Computed values

Task: estimate the r²SCAN+rVV10 result for CsCl-type lead monoselenide.
Answer: incompressibility 58 GPa
As measured, PbSe (cubic, Fm-3m) has a bulk modulus of 54 GPa (from elastic constants).

Task: estimate the r²SCAN+rVV10 result for ordered Ba0.5Sr0.5Te0.5Se0.5 [R3m].
Answer: incompressibility 38 GPa

Task: estimate the r2SCAN result for the barium copper silver arsenide Ba2Cu3AgAs4 [P-4m2].
Answer: incompressibility 74 GPa

Q: What does r2SCAN give for the Sr-Mg-Pd-Ga compound SrMgPdGa [R3m]?
A: The incompressibility is 46 GPa.

Q: What does r2SCAN give for rhodium diarsenide [P21/c]?
A: The incompressibility is 147 GPa.

Q: What does r2SCAN give for Rb2CdCr2O8·2H2O [P-1]?
A: The incompressibility is 33 GPa.

Task: estimate the r2SCAN result for MoMn2P12 [C2/c].
Answer: incompressibility 149 GPa

Q: What does r²SCAN+U give for MnNi3O16P4 [Pm]?
A: The incompressibility is 74 GPa.

Task: estimate the r2SCAN result for the La-Mg-Tl compound LaMgTl [P-62m].
Answer: incompressibility 51 GPa

Q: What does r2SCAN give for the hafnium gallium silicide HfGaSi [Cmcm]?
A: The incompressibility is 126 GPa.

Task: estimate the r²SCAN+U result for uranous-uranic oxide [Ama2].
Answer: incompressibility 155 GPa

Q: What does r2SCAN give for apatite-type Sr5(PO4)3F?
A: The incompressibility is 84 GPa.

Task: estimate the r²SCAN+rVV10 result for KTlCdGeTe4 [I222].
Answer: incompressibility 25 GPa

Task: estimate the r²SCAN+rVV10 result for As3BiLa6Te2 [C2/m].
Answer: incompressibility 65 GPa

Task: estimate the r2SCAN result for Y2CoRuZn [Imm2].
Answer: incompressibility 96 GPa

Task: estimate the r2SCAN result for the Ti-Cu-Ag compound Ti4CuAg [P4/mmm].
Answer: incompressibility 127 GPa

Q: What does r2SCAN give for GaSSc4Se2 [P2/m]?
A: The incompressibility is 83 GPa.

Q: What does r2SCAN give for Ag3As2O8 [P21/c]?
A: The incompressibility is 74 GPa.

Q: What does r2SCAN give for the Mg-Au-Al compound MgAu2Al [P4/mmm]?
A: The incompressibility is 116 GPa.

Task: estimate the r2SCAN result for ordered ScPtIn0.5Ga1.5 [Cm].
Answer: incompressibility 122 GPa

Task: estimate the r2SCAN result for the Ti-Ir-Al compound TiIrAl [P-62m].
Answer: incompressibility 195 GPa

Q: What does r2SCAN give for CaY2Ir2 [P4/mbm]?
A: The incompressibility is 93 GPa.

Q: What does r2SCAN give for diboron trioxide [P212121]?
A: The incompressibility is 178 GPa.
Experimentally, B2O3 (amorphous) has a bulk modulus of 13 GPa (adiabatic).

Task: estimate the r2SCAN result for the lanthanum aluminum iridium oxide LaAlIrO6 [P-31c].
Answer: incompressibility 152 GPa

Task: estimate the r²SCAN+rVV10 result for the zinc beryllium telluride ZnBeTe2 [P-4m2].
Answer: incompressibility 56 GPa

Task: estimate the r2SCAN result for Y6SiP2S3 [C2/m].
Answer: incompressibility 87 GPa

Task: estimate the r2SCAN result for ZrVPt6 [P4/mmm].
Answer: incompressibility 243 GPa

Q: What does r2SCAN give for the Ti-Co-Ag compound Ti5Co4Ag [P4/mmm]?
A: The incompressibility is 146 GPa.

Q: What does r2SCAN give for O2Sc2Se [P63/mmc]?
A: The incompressibility is 138 GPa.

Q: What does r2SCAN give for N2PS3Sc6 [C2/m]?
A: The incompressibility is 123 GPa.

Q: What does r2SCAN give for Y4MnGa12 [Im-3m]?
A: The incompressibility is 81 GPa.

Q: What does r²SCAN+U give for GeInO6W [P42nm]?
A: The incompressibility is 236 GPa.